Simulation summary

Calculations on In6P4SbAs in Cm (under biaxial strain of +1.5% in the (010) plane) with PBEsol yield an E(ε) − E(0) of 4.366 meV/atom and an average in-plane normal stress (+ tensile, − compressive) of 1.688 GPa. With PET-MAD-S 1.6 (machine-learned potential), we obtain for Ga2AlBP4 in P3m1 (under biaxial strain of +3% in the (10-10) plane) an E(ε) − E(0) of 21.22 meV/atom and an average in-plane normal stress (+ tensile, − compressive) of 5.926 GPa. With PBEsol+D3, we obtain for K4H2ClBr in P2/m (under biaxial strain of +3% in the (001) plane) an E(ε) − E(0) of 3.501 meV/atom and an average in-plane normal stress (+ tensile, − compressive) of 0.661 GPa. With PET-OMat-S (machine-learned potential), we obtain for B4P3Sb in P3m1 (uniaxial [1-100] strain of +1%, laterally clamped) an E(ε) − E(0) of 1.180 meV/atom and a uniaxial stress (tension positive) of 2.859 GPa. Calculations on ordered Cd0.8Zn0.2S0.2Te0.8 in R3m (under biaxial strain of -1% in the (11-20) plane) with PET-MAD-S 1.6 (machine-learned potential) yield an E(ε) − E(0) of 1.511 meV/atom and an average in-plane normal stress (+ tensile, − compressive) of -0.735 GPa. With r2SCAN, we obtain for In5As2Sb3 in Imm2 (-4.5% biaxial strain in the (001) plane, other dimensions held) an E(ε) − E(0) of 49.25 meV/atom and an average in-plane normal stress (+ tensile, − compressive) of -5.990 GPa. Calculations on CaMg5P4 in P-3m1 (+2.4% biaxial strain in the (0001) plane) with SevenNet-l3i5+D3(BJ) (machine-learned potential) yield an E(ε) − E(0) of 9.205 meV/atom and an average in-plane normal stress (+ tensile, − compressive) of 2.983 GPa. Calculations on disilicon dinitride oxide in Cmc2_1 (biaxially strained by -4.5% in the (010) plane, cell otherwise fixed) with PET-OMAD-S (machine-learned potential) yield an E(ε) − E(0) of 47.31 meV/atom and an average in-plane normal stress (+ tensile, − compressive) of -14.18 GPa. Calculations on CaGe3S4 in Pm (under biaxial strain of +1.2% in the (010) plane) with r²SCAN+rVV10 yield an E(ε) − E(0) of 1.414 meV/atom and an average in-plane normal stress (+ tensile, − compressive) of 0.891 GPa. Calculations on In2Ga3As2Sb3 in R3m (+0.5% biaxial strain in the (10-10) plane) with PET-OMAD-S (machine-learned potential) yield an E(ε) − E(0) of 0.383 meV/atom and an average in-plane normal stress (+ tensile, − compressive) of 0.445 GPa. Calculations on ordered Cd0.6Hg0.4S in R3m (-3% [0001] uniaxial strain) with PBEsol yield an E(ε) − E(0) of 4.609 meV/atom and a uniaxial stress (tension positive) of -1.913 GPa. Calculations on ilmenite-type zinc tin trioxide in R-3 (under biaxial strain of -1.5% in the (0001) plane) with PBEsol yield an E(ε) − E(0) of 5.752 meV/atom and an average in-plane normal stress (+ tensile, − compressive) of -5.446 GPa. With MACE-MPA-0+D3(BJ) (machine-learned potential), we obtain for caesium lead bromide in R-3c (biaxially strained by +3% in the (0001) plane, cell otherwise fixed) an E(ε) − E(0) of 10.76 meV/atom and an average in-plane normal stress (+ tensile, − compressive) of 1.311 GPa. With LDA, we obtain for Sb2Se2Te in R-3m (under +3% shear between [11-20] and [0001]) an E(ε) − E(0) of 3.132 meV/atom and a τ of 1.210 GPa. With optB88-vdW, we obtain for Tl2Ga2Se3Te in R3m (+2.4% biaxial strain in the (0001) plane) an E(ε) − E(0) of 6.647 meV/atom and an average in-plane normal stress (+ tensile, − compressive) of 1.452 GPa. With r2SCAN, we obtain for ordered Mg0.2Hg0.8Se0.8Te0.2 in I-4m2 (under biaxial strain of +1.2% in the (001) plane) an E(ε) − E(0) of 1.010 meV/atom and an average in-plane normal stress (+ tensile, − compressive) of 0.446 GPa. Calculations on TiPd2 in I4/mmm (+3% [100] uniaxial strain) with PBEsol (remark: doubtful) yield an E(ε) − E(0) of -6.877 meV/atom. Calculations on ordered Cd0.25Hg0.25Zn0.5S in R3m (-1.5% [11-20] uniaxial strain) with LDA yield an E(ε) − E(0) of 0.999 meV/atom and a uniaxial stress (tension positive) of -0.996 GPa. With WC, we obtain for aluminium nitride in Fm-3m (biaxially strained by -3.6% in the (001) plane, cell otherwise fixed) an E(ε) − E(0) of 46.78 meV/atom and an average in-plane normal stress (+ tensile, − compressive) of -27.73 GPa. With AM05, we obtain for ZnMoN2 in P6_3/mmc (under biaxial strain of -1.5% in the (10-10) plane) an E(ε) − E(0) of 7.789 meV/atom and an average in-plane normal stress (+ tensile, − compressive) of -8.559 GPa. With vdW-DF3-opt2, we obtain for NaYRuH6 in F-43m (under biaxial strain of -1.6% in the (111) plane) an E(ε) − E(0) of 2.451 meV/atom and an average in-plane normal stress (+ tensile, − compressive) of -2.542 GPa. With BEEF-vdW, we obtain for RbCd4P2As in R-3m (under biaxial strain of +1.5% in the (0001) plane) an E(ε) − E(0) of 2.788 meV/atom and an average in-plane normal stress (+ tensile, − compressive) of 1.230 GPa. Calculations on Y2CoRu3P4 in C222 (under biaxial strain of -1% in the (001) plane) with PET-OMat-S (machine-learned potential) yield an E(ε) − E(0) of 2.870 meV/atom and an average in-plane normal stress (+ tensile, − compressive) of -3.175 GPa. With r²SCAN+D4, we obtain for Sr6Ca2N4Se in R3m (under biaxial strain of -0.8% in the (0001) plane) an E(ε) − E(0) of 0.846 meV/atom and an average in-plane normal stress (+ tensile, − compressive) of -0.648 GPa.